Computed values

At the DFT-r2SCAN level, Y$_{2}$SrTe$_{2}$Br$_{4}$ (C2/m, No. 12) shows a calculated bandgap energy of 2.37 eV.
At the DFT-r2SCAN level, BiScO3 (Pnma) shows a density of 7.67 g cm⁻³, an E$_{compound}$ − E$_{competing}$ phases of 36 meV/atom and a cohesive energy of 5.50 eV per atom.
At the r2SCAN+rVV10 level, La3Th2Sn3C (P63/mcm) shows a volume per atom of 29.0 Å3/atom.
At the a learned potential, quasi-harmonic to first order, on a structure that the potential relaxed and DFT didn't level, LaO$_{2}$H (P2$_{1}$3, No. 198) shows an α$_{c}$ (300 K, MLIP) of 5.1 10⁻⁶/K.
According to DFT-r2SCAN, PbYb (P4/mmm, No. 123) has a minimum eigenvalue of the electron-phonon resistivity tensor ρ$_{e}$-ph at room temperature of 12.27 μΩ cm, a maximum-to-minimum directional resistivity ratio of 2.26, a ρ$_{ph}$(77 K) from Ziman's formula with r2SCAN of 3.49 μΩ cm and a r2SCAN phonon-limited TCR at room temperature of 0.338 % per K.
According to DFT-r2SCAN, AlLiCs$_{2}$Br$_{6}$ (Fm$\bar{3}$m, No. 225) has a magnetic moment per atom of 0.00 μB/atom.
According to G0W0 from r2SCAN, HgBrF (P$\bar{3}$m1, No. 164) has a minimum direct gap from r²SCAN-based G₀W₀ of 4.06 eV and an energy difference between the lowest direct and fundamental quasiparticle gaps (G₀W₀, r²SCAN starting point) of 0.04 eV.
At the DD-r2SCANH with spin-orbit coupling level, GaLiSi$_{2}$N$_{4}$ (Pc, No. 7) shows a calculated bandgap energy of 6.22 eV.